Computed values

Formula; Symmetry; System; Method; net spin moment [μB/atom]
Cu2Ni3Ru2; R-3m, #166; (11-20) surface, 5.2 Å film; PBEsol; 0.27